| compound | system | functional | remark | solution energy (taking up monoclinic ZrO2 and giving off fluorite CeO2) [eV per Zr] | Δ(E_vac,near − E_vac,far) on doping (faces near to and far from the dopants) [eV] |
|---|---|---|---|---|---|
| substrate-free cubic CeO₂ film (Fm-3m fluorite phase, (111) orientation, 6 cation layers) | p(1×2), clean surfaces, 1 Zr on Ce sites per 102 Å², dopants in the top cation layer | PBEsol on r2SCAN+rVV10 geometries | not checked against measurements | 0.753 | 0.02 |